WC gives SrCu2P4 in I4/mmm an average DOS within approximately ±0.2 eV of the Fermi level of 0.312 states/eV per atom.
HSE03+SOC gives PtCdAgZn in P4mm (in the PtAuAgZn lattice) an average DOS within approximately ±0.2 eV of the Fermi level of 0.254 states/eV per atom.
LDA predicts that In2Bi2S5 in P-3m1 (on the lattice of In2Bi2Se5) has an average DOS within approximately ±0.2 eV of the Fermi level of 0.277 states/eV per atom.
r2SCAN predicts that ordered W0.75Mo0.25 in Pm-3n has an average DOS within approximately ±0.2 eV of the Fermi level of 0.313 states/eV per atom, a G_VRH of 138.2 GPa, a VRH-averaged elastic modulus E of 360.2 GPa, a stiffness matrix element C11 of 610.1 GPa, a stiffness matrix element C12 of 153.5 GPa and a stiffness matrix element C44 of 97.51 GPa.
OFR2 gives MnCoIrSn in Pmmm an average DOS within approximately ±0.2 eV of the Fermi level of 0.396 states/eV per atom, an avg. Fermi velocity v_F of 3.182 10⁵ m/s, a spin polarization P close to the Fermi level of 32.22 % and a largest atomic spin magnetic moment of 3.530 μB.
vdW-DF-C09 gives α-Ta2C in P-3m1 (+1.6% (11-20) biaxial strain) an average DOS within approximately ±0.2 eV of the Fermi level of 0.239 states/eV per atom, an E_strain of 11.80 meV per atom and an avg. in-plane stress (+ = tension) of 8.430 GPa.
BEEF-vdW gives ScTi2N3 in Immm an average DOS within approximately ±0.2 eV of the Fermi level of 0.367 states/eV per atom.
AM05 gives Mg2NbAg3 in P4/mmm (in the Mg2NbPd3 lattice) an average DOS within approximately ±0.2 eV of the Fermi level of 0.430 states/eV per atom.
rev-vdW-DF2 predicts that NbRhAl2 in P4/mmm has an average DOS within approximately ±0.2 eV of the Fermi level of 0.385 states/eV per atom.
rev-vdW-DF2 gives SrAg4Sb2 in R-3m an average DOS within approximately ±0.2 eV of the Fermi level of 0.164 states/eV per atom.
r2SCAN gives Lu2SbTe in R3m an average DOS within approximately ±0.2 eV of the Fermi level of 0.553 states/eV per atom, an avg. Fermi velocity v_F of 3.817 10⁵ m/s, a direction-averaged ω_p of 2.993 eV, an unscreened plasma energy in the basal plane of 3.499 eV, a ħω_p,c of 1.549 eV and a direction-averaged ρλ of 23.21 10⁻¹⁶ Ω m².
LDA predicts that Au2Ag3In in P-6m2 has an average DOS within approximately ±0.2 eV of the Fermi level of 0.261 states/eV per atom.